## HfTi$_2$N (#65)
PBEsol with spin–orbit coupling results
resistivity ρ$_a$ at room temperature: 29 μΩ cm
ρ$_b$(300 K): 17 μΩ cm
c-axis resistivity at room temperature: 15 μΩ cm

## PdSnSe3 (C2/m)
r2SCAN with spin–orbit coupling results
remark: The undoped crystal's own electrons and holes change the coefficient by 10 μV/K or more up to 10¹⁹ per cm³ at 900 K, and the second set's often at heavier doping and lower temperature too. Those values hang on the gap, and on giving electrons and holes the same relaxation time. r2SCAN usually makes a gap too narrow. HSE06 gives these bands a gap of 1.42 eV
undoped thermopower at 600 K with ∇T along the direction of best electrical conduction: -380 μV/K
undoped thermopower at 900 K with ∇T along the direction of best electrical conduction: -290 μV/K
intrinsic thermopower along the second most conductive direction at 600 K: -576 μV/K
intrinsic thermopower along the second most conductive direction at 900 K: -409 μV/K
thermoelectric power of the undoped crystal along its least conducting principal axis at 600 K: 122 μV/K
thermoelectric power of the undoped crystal along its least conducting principal axis at 900 K: 107 μV/K

## TlGdSe$_2$ (#166), calculated at 600 K
r2SCAN+rVV10 results
third-order anharmonic force in classically sampled thermal configurations as a percent of the harmonic force: 30
four-phonon share of heat-carrying phonon scattering in per cent: 28
percentage contribution of tunneling to thermal conductivity: 13

## AgBiO$_2$ (#11)
r2SCAN and r2SCAN+rVV10 results
highest polar LO phonon frequency: 627 cm-1

## Cu$_2$CdGeTe$_2$S$_2$ (#5)
r2SCAN results
remark: signs depend on the cell's orientation
piezoelectric charge constant (d$_{14}$): 1.0 pC/N
piezoelectric charge constant (d$_{16}$): 1.1 pC/N
piezoelectric charge constant (d$_{21}$): 0.7 pC/N
piezoelectric charge constant (d$_{22}$): 1.6 pC/N
piezoelectric charge constant (d$_{23}$): -2.0 pC/N
piezoelectric charge constant (d$_{25}$): 2.1 pC/N

## Cd2OS (I-42d)
r2SCAN results
remark: signs depend on the cell's orientation
piezoelectric charge constant (d$_{14}$): -19.9 pC/N
piezoelectric charge constant (d$_{36}$): -25.1 pC/N

## Sr$_2$FeAl$_3$O$_8$ (#4), calculated at 300 K
r2SCAN+U results
median mean free path of heat carriers: 30 nm
median group speed of heat-conducting phonon modes: 2.9 km s⁻¹
median τ of heat-carrying phonons: 9.5 ps

## Al$_7$Te$_{10}$ (#155)
r2SCAN+rVV10 results
nearest-neighbour bond length d(Al–Te): 2.56 Å
Al–Al nearest-neighbor distance: 2.58 Å

## SmCrS$_3$ (#62)
r2SCAN results
formation energy from the elements: -1.73 eV per atom

## SrCaMg$_2$Sn$_2$ (#156), electrons in the conduction band
r2SCAN with spin–orbit coupling results
remark: The undoped crystal's own electrons and holes change the coefficient by 10 μV/K or more up to 10²⁰ per cm³ at 300 K, up to 10²⁰ at 600 K and up to 10²⁰ at 900 K, and the second set's often at heavier doping and lower temperature too. Those values hang on the overlap, and on giving electrons and holes the same relaxation time. r2SCAN can close a real gap. HSE06 gives these bands no gap
S (300 K, doping 1e+18 cm⁻³): -26 μV/K
S (300 K, doping 1e+19 cm⁻³): -26 μV/K
S (300 K, doping 1e+20 cm⁻³): -28 μV/K
S (300 K, doping 1e+21 cm⁻³): -24 μV/K

## skutterudite Sn$_3$Ir$_2$Se$_3$ (#148)
r2SCAN results
maximum phonon frequency: 252 cm-1
highest zone-centre LO frequency: 252 cm-1
average phonon wavenumber: 155 cm-1
Debye temperature from the mean phonon frequency: 298 K
max. phononic bandgap width: 7 cm-1
zero-point energy correction: 28.9 meV/atom

## MgHg$_2$Cd$_2$Te$_5$ (#119)
r2SCAN and r2SCAN+rVV10 results
static dielectric constant ε$_0$: 13.3

## Ti$_4$Ga$_3$Al (#47)
r2SCAN results
temperature coefficient of resistivity at room temperature: 0.38 % per K
resistivity ρ at T = 77 K: 2.0 μΩ cm
resistivity of a 8 nm nanowire along the most favorable of the three axes at room temperature: 25 μΩ cm
300 K current-weighted mean free path of conduction electrons: 6.7 nm
transport relaxation time τ$_{tr}$ (Drude model, 300 K): 13 fs
κ$_{el}$ at room temperature from the Wiedemann–Franz relation: 45 W m⁻¹ K⁻¹

## MgHgS$_2$ (#8)
r2SCAN results
second-order elastic constant C$_{11}$: 92.8 GPa
second-order elastic constant C$_{12}$: 40.0 GPa
second-order elastic constant C$_{13}$: 44.1 GPa
second-order elastic constant C$_{22}$: 89.2 GPa
second-order elastic constant C$_{23}$: 49.5 GPa
second-order elastic constant C$_{33}$: 79.3 GPa

## Zn(NO$_3$)$_2$ (#148), p-type carriers
HSE06 with spin–orbit coupling results
remark: The holes are so heavy that they may hop rather than move in bands, which the calculation assumes
S (300 K, doping 1e+18 cm⁻³): 771 μV/K
S (300 K, doping 1e+19 cm⁻³): 573 μV/K
S (300 K, doping 1e+20 cm⁻³): 376 μV/K
S (300 K, doping 1e+21 cm⁻³): 186 μV/K

## NiSO$_4$·H$_2$O (#15)
r2SCAN+U results
remark: without LO-TO splitting
highest optical phonon frequency at Γ: 3255 cm-1